| compound | space group | case | functional | remark | result | experimental value |
|---|---|---|---|---|---|---|
| A-type Lu2O3(0001) | P-3m1 | film 5.7 angstroms in thickness | WC | - | VBM depth below vacuum 6.39 eV | - |
| trigonal MnZnSe2(10-10) | P-3m1 | film 6.5 angstroms in thickness | DFT-LDA | - | work function 4.90 eV | - |
| trigonal Ga3PAsSb(11-20) | P3m1 | film 8.1 angstroms in thickness | PBEsol+D3 | - | computed bandgap 0.87 eV | - |
| monoclinic AuGa8Sb | C2 | neutral Sb-on-Ga antisite (Sb_Ga) (7-fold site), 30 atoms per supercell | r²SCAN | - | density of states N(E) averaged over approximately EF ± 0.4 eV 0.366 states/eV per atom | - |
| cuprite Cu2O(111) | - | film 4.9 angstroms in thickness | LDA+U | - | electron affinity (EA) 4.77 eV | Cu2O (cuprite, Pn-3m): electron affinity 3.1 eV (300 K, approximate value) |
| trigonal SnSi2CGe2 | P3m1 | - | MACE-MPA-0 (machine-learned potential) | without LO-TO splitting | ω_max(Γ) 573 cm⁻¹ | - |
| tetragonal Nb4CrN5 | I4/mmm | - | SevenNet-0 (machine-learned potential) | not the ground state | V/N 10.8 A^3/atom | - |
| CdZnSe2 | P3m1 | (11-20) surface, 8.1 Å film | GGA-PBE | - | VBM depth below vacuum 5.87 eV | - |
| MoSnSi | P3212 | - | vdW-DF-cx | - | computed bandgap 0.17 eV | - |
| TaB | Cmcm | (001) surface, 9.4 Å film | GGA-PBE | - | computed bandgap 0.00 eV | bulk TaB (Cmcm): band gap 0 eV (a metal, no gap) |
| orthorhombic ScBi3O4S2 | Amm2 | - | GGA-PBEsol | - | ΔEf -1.51 eV/atom | - |
| MgTiO3 | C2/m | neutral O vacancy (4-fold site), 30-atom cell | HSE | - | computed maximum bandgap in the neighbourhood of the Fermi energy 3.023 eV; computed electronic gap between occupied and empty levels 1.618 eV | undoped MgTiO3 (R-3): band gap 3.7 eV (298 K) |
| orthorhombic VNbO4 | Imm2 | N-on-O substitution (N_O) (next to 1 Nb and 1 V), N doping level: 6.25% | GGA-PBEsol | - | density of states N(E) averaged over approximately EF ± 0.4 eV 0.342 states/eV per atom; spin polarization ratio near the Fermi energy 70.92 %; net spin magnetisation per cell 6.853 μ_B; maximum local spin moment 1.102 μ_B | - |
| Cd3F2Cl4 | I4/mmm | - | PBE+D3 | - | V/N 27.9 A^3/atom | - |
| hexagonal Ni2SbTe2 | P63/mmc | neutral H interstitial defect (H_i), 30 atoms per supercell, pure elements as reference | SevenNet-0 (machine-learned potential) | doubtful: it includes the strain energy of another functional's geometry | defect formation enthalpy ΔHf 0.87 eV | - |
| sinoite (Si2N2O) | - | neutral O-site vacancy (V_O), 30 atoms per supercell | PBE+D3 | - | computed maximum bandgap in the neighbourhood of the Fermi energy 4.435 eV; computed electronic gap between occupied and empty levels 4.435 eV | - |
| CuCoAl2 | P4/mmm | (110) surface, 6.0 Å film | RPBE | - | work function 4.60 eV | - |
| In3Al2P4As | R3m | (11-20) surface, 4.0 Å film | DFT-LDA | - | electron affinity (EA) 3.95 eV | - |
| monoclinic Sc4In2GaAlN8 | Cm | - | PET-MAD-S 1.6+D3(BJ) (machine-learned potential) | - | ΔEf -1.34 eV/atom | - |
| In | Fm-3m | (001) surface, 12.0 Å film | GGA-PBE | - | work function 3.94 eV | In (I4/mmm): work function 4.2 eV |
| γ-SnF2(001) | - | film 10.3 angstroms in thickness | DFT-LDA | - | computed min. direct gap 2.846 eV | - |
| beta-InSe | - | - | r2SCAN+D3(BJ)-ATM | - | electron effective mass m* 0.12 m_e | InSe (phase not stated): electron mass 0.143 m_e |
| trigonal Cd3MgZn2O6(10-10) | P31m | film 10.1 angstroms in thickness | GGA-PBEsol | - | VBM depth below vacuum 5.92 eV | - |
| ScBiSb2Te6 | - | sheet | HSE | doubtful | VBM depth below vacuum 5.06 eV | - |
| Ga5AlSb6 | Pm | - | SevenNet-0 (machine-learned potential) | - | bulk modulus B0 43 GPa | - |
| orthorhombic PbSn3O8 | Cmmm | - | GGA-PBEsol | - | unit-cell parameter a 6.815 angstrom; b-axis length 6.835 angstrom; length of lattice vector c 6.531 angstrom; ρ_calc 7.547 g/cm^3; mean nearest-neighbour (NN) spacing 2.078 angstrom; shortest interatomic distance 2.064 angstrom | - |
| orthorhombic MnZnF2Cl2(100) | Cmmm | film 10.2 angstroms in thickness | GGA-PBEsol | - | electron affinity (EA) 5.18 eV | - |
| hexagonal ordered InTe0.5Se0.5 | P63mc | 2D sheet, 1 layer thick | r2SCAN+D3(BJ) | doubtful | VBM depth below vacuum 5.61 eV | - |
| β-Y2Si2O7 | C2/m | (110) surface, 16.1 Å film | GGA-PBE | - | electron affinity (EA) 2.08 eV | - |
| tetragonal Fe2CoNi2 | I4/mmm | Ag-on-Ni substitution (Ag_Ni), substitution level 1/10 | PET-OMat-S (machine-learned potential) | - | substitution energy E_sub 1.07 eV | - |
| orthorhombic Pd4Co2Si3(010) | Amm2 | film 10.3 angstroms in thickness | GGA-PBEsol | - | surface energy per unit area 2.25 J m⁻² | - |
| Sb3Ga3Se6Te2S | - | 2D sheet | HSE06@PBE | doubtful | electron affinity (EA) 4.22 eV | - |